Computed values

| Formula | Space group | Theory | Volume [Å3/atom] |
|---|---|---|---|
| Fe2IrSi | F-43m | r2SCAN | 12.2 |
| YNi4Rh2 | I4/mmm | r2SCAN | 13.7 |
| monoclinic Tl4PoSe4 | C2/m | r2SCAN+rVV10 | 29.7 |
| tetragonal La2ScIr3Ge4 | P-4m2 | r2SCAN | 19.8 |
| triclinic Tl6Fe3Cl14 | P1 | r2SCAN+U+rVV10 | 28.8 |
| YbNb2O6 | C2/m | r2SCAN | 13.6 |
| rhombohedral SrMgTe2 | R-3m | r2SCAN+rVV10 | 31.2 |
| orthorhombic Zr3BTe | Cmcm | r2SCAN | 19.5 |